Calculated properties

r²SCANh run on CBrAs [#160], -1.5% biaxial strain in the (0001) plane finished: calculated direct band gap = 3.967 eV
MACE-MPA-0 (machine-learned potential) run on Au3Ti [#59] finished: average volume per atom = 17.3 Å³ per atom
PBEsol run on NbTaIn2O8 [#3] finished: average volume per atom = 12.1 Å³ per atom
EAM (force field) run on Al3Co3Ti2 [#99] finished: polycrystalline shear modulus in the Voigt-Reuss-Hill approximation = 42.63 GPa, Hill-averaged Young's modulus = 112.2 GPa, C11 = 143.0 GPa, C12 = 80.90 GPa, C13 = 86.99 GPa, C33 = 123.3 GPa
r2SCAN run on PtLa4O8 [#65] finished: formation energy per atom = -2.98 eV per atom
GW (G₀W₀@PBEsol) run on GaAu2Mg [#225] finished: electronic DOS in a window of about ±0.2 eV centered on the Fermi energy = 0.262 states/eV per atom, Fermi-surface average of v_F = 12.28 10⁵ m/s
PBEsol run on Ti3Pt3Ge2Si [Imm2] finished: average volume per atom = 17.0 Å³ per atom
PBEsol run on TaNbW2 [Pmmm], +3% biaxial strain in the (001) plane finished: electronic DOS in a window of about ±0.2 eV centered on the Fermi energy = 0.673 states/eV per atom, Fermi-surface average of v_F = 6.755 10⁵ m/s, strain energy = 27.11 meV per atom, ⟨σ_∥⟩ (tension positive) = 9.157 GPa